{"compound": "CeHfO₄", "space_group": "#15", "method": "PBEsol", "formation energy per atom [eV/atom]": -3.55}
{"compound": "Hf2Mo2S3Te5", "space_group": "Pm", "method": "r²SCAN", "remark": "doubtful: it includes the strain energy of another functional's geometry", "formation energy per atom [eV/atom]": -0.72}
{"compound": "BiInLaO₆Sc", "space_group": "#6", "method": "LDA", "remark": "doubtful: it includes the strain energy of another functional's geometry", "formation energy per atom [eV/atom]": -2.51}
{"compound": "GeO₃Si", "space_group": "#38", "method": "SevenNet-0 (machine-learned potential)", "formation energy per atom [eV/atom]": -1.88}
{"compound": "CdMgO₄Zn₂", "space_group": "#8", "method": "PBE", "formation energy per atom [eV/atom]": -1.61}
{"compound": "B2 iron rhodium", "method": "WC", "formation energy per atom [eV/atom]": 0.02}
{"compound": "PdCuSn8", "space_group": "C222", "method": "PBE", "formation energy per atom [eV/atom]": -0.10}
{"compound": "Cl₆CsIn₂Rb", "space_group": "#216", "method": "PBEsol", "formation energy per atom [eV/atom]": -1.49}
{"compound": "HfN₃Zr₂", "space_group": "#164", "method": "TPSS", "remark": "doubtful: it includes the strain energy of another functional's geometry", "formation energy per atom [eV/atom]": -1.86}
{"compound": "CuAlO₂ (copper aluminum oxide)", "space_group": "#123", "method": "MACE-MPA-0 (machine-learned potential)", "remark": "doubtful: it includes the strain energy of another functional's geometry", "formation energy per atom [eV/atom]": -1.43}
{"compound": "HfTi3Si3Ge", "space_group": "Pm", "method": "PBEsol", "remark": "doubtful: it includes the strain energy of another functional's geometry", "formation energy per atom [eV/atom]": -0.79}
{"compound": "Br₄CdMg", "system": "sheet", "method": "PBEsol", "formation energy per atom [eV/atom]": -1.32}
{"compound": "Ni₃Pb₂Zn₃", "space_group": "#25", "method": "MACE-MPA-0 (machine-learned potential)", "formation energy per atom [eV/atom]": 0.08}
{"compound": "NiAl (nickel monoaluminide)", "space_group": "#129", "method": "PET-OMat-S (machine-learned potential)", "formation energy per atom [eV/atom]": -0.43, "observed": "NiAl (β′, Pm-3m): formation enthalpy -0.611 eV/atom (298 K)"}
{"compound": "CrSb₅Ti₁₀", "space_group": "#97", "method": "PBE", "formation energy per atom [eV/atom]": -0.44}
{"compound": "C₂SiTi", "space_group": "#156", "system": "P3m1 order with 12% unlike pairs", "method": "MACE-MPA-0 (machine-learned potential)", "formation energy per atom [eV/atom]": -0.18}
{"compound": "BaO₆Ti₃", "space_group": "#155", "method": "PBE", "remark": "doubtful: it includes the strain energy of another functional's geometry", "formation energy per atom [eV/atom]": -2.75}
{"compound": "HfO₆PbSr₂", "space_group": "#87", "method": "revPBE", "remark": "doubtful: it includes the strain energy of another functional's geometry", "formation energy per atom [eV/atom]": -2.34}
{"compound": "CoPtSi₄", "space_group": "#166", "method": "PBEsol", "formation energy per atom [eV/atom]": -0.54}
{"compound": "Hf₂N₃O₄Sc₃", "space_group": "#71", "method": "SevenNet-l3i5 (machine-learned potential)", "formation energy per atom [eV/atom]": -2.20}
{"compound": "S₅Se₃W₄", "space_group": "#6", "system": "Pm order with 25% unlike pairs", "method": "LDA", "remark": "doubtful: it includes the strain energy of another functional's geometry", "formation energy per atom [eV/atom]": -0.87}
{"compound": "CoNiSi", "space_group": "#216", "method": "PBEsol", "formation energy per atom [eV/atom]": -0.15}
{"compound": "AuBiO₂", "space_group": "#99", "method": "MACE-MPA-0 (machine-learned potential)", "remark": "doubtful: it relaxed to a cell whose proportions differ from the given one's by over 8%", "formation energy per atom [eV/atom]": -0.49}
{"compound": "CdPtSe₂", "space_group": "#164", "method": "PBE", "formation energy per atom [eV/atom]": -0.21}
{"compound": "Br₂CrO₂Ti", "space_group": "#25", "method": "r2SCAN+rVV10", "remark": "doubtful: it includes the strain energy of another functional's geometry", "formation energy per atom [eV/atom]": -2.18}
{"compound": "NbO₁₀Ta₃", "space_group": "#6", "method": "r²SCAN", "remark": "doubtful: it includes the strain energy of another functional's geometry", "formation energy per atom [eV/atom]": -3.02}
{"compound": "CGeSi₂", "space_group": "#115", "method": "PBEsol", "formation energy per atom [eV/atom]": 0.29}
{"compound": "Bi₂Sb", "space_group": "#12", "method": "MACE-MPA-0 (machine-learned potential)", "formation energy per atom [eV/atom]": 0.01}
{"compound": "Mn₃NiN (manganese nickel nitride)", "space_group": "#115", "method": "MACE-MPA-0 (machine-learned potential)", "remark": "doubtful", "formation energy per atom [eV/atom]": -0.23}
{"compound": "CdMg₂Se₄Zn", "space_group": "#123", "method": "SevenNet-l3i5 (machine-learned potential)", "formation energy per atom [eV/atom]": -0.81}
{"compound": "CuH₂KO₂", "space_group": "#6", "method": "PBEsol", "formation energy per atom [eV/atom]": -0.93}
{"compound": "Ge₃N₈Sn₃", "space_group": "#44", "method": "PET-MAD-S 1.6 (machine-learned potential)", "formation energy per atom [eV/atom]": 0.07}